Crystal & Symmetry & Functional & Computed band gap [eV] \\
\hline
Li$_{2}$SiS$_{3}$ & Cmc2$_{1}$ & r2SCANh & 4.1 \\